DFT results

Formula & Space group & Case & experimental value & Functional & Remark & Result \\
\hline
OsRbCsO4 & I-4 & (100) surface plane, 16.6 Å thick layer & - & HSE06 & - & ionization potential (IP) 5.01 eV \\
AlGaO2 & R-3m & F on the O site, 1-in-14 replacement & - & r²SCAN & - & substitution energy 0.00 eV \\
NiFeMo2Ti12 & Cmmm & - & - & r²SCAN & - & ΔH_f -0.06 eV per atom \\
IrSc3O7 & C2221 & neutral Sc interstitial, 44 atoms/cell & - & PBEsol & not the ground state & DOS near E_F (about ±0.4 eV) 0.318 states/eV per atom; spin polarization near E_F -40.66 %; total spin magnetic moment of the cell 4.92 μ_B; maximum local spin moment 0.745 μ_B \\
4H-cadmium(II) bromide & - & nanosheet, 4-layer stack & - & rVV10 & - & ionization potential (IP) 7.28 eV \\
Y7CoI12 & R-3 & neutral I vacancy (site 1 of 2), 40-atom cell & - & r²SCAN & - & total spin magnetic moment of the cell 1 μ_B; maximum local spin moment 0.309 μ_B \\
IrNiKCl6 & P312 & neutral H interstitial, 27 atoms/cell & - & PBEsol & - & calculated largest energy gap near the Fermi level 0.817 eV; calculated ε(lowest unoccupied) − ε(highest occupied) 0.817 eV \\
BaMgS2O8 & R-3 & Nb substituting for S, 1 in 8 & - & r²SCAN & - & calculated largest energy gap near the Fermi level 5.560 eV; calculated ε(lowest unoccupied) − ε(highest occupied) 0.038 eV \\
LaTiO3 & C2/m & (001) surface, 11.7 Å film & bulk LaTiO3 (orthorhombic perovskite, Pnma): band gap = 0.2 eV (Mott gap) & HSE06 & - & calculated direct band gap 0.323 eV \\
Rb2P3 & Fmmm & neutral P vacancy (site 2 of 2), 30-atom cell, P-rich & - & PBEsol & - & energy of formation 1.73 eV \\
filled β-Mn-type Ni2Mo3N & - & neutral vacant Ni site, vs. pure elements, 24 atoms/cell & - & r²SCAN+rVV10 & doubtful: it includes the strain energy of another functional's geometry & energy of formation 2.63 eV \\
Ga2Au4Mg2Sr3 & P-3m1 & neutral vacant Au site (4-fold site), vs. pure elements, 33 atoms/cell & - & WC & doubtful: it includes the strain energy of another functional's geometry & energy of formation 1.46 eV \\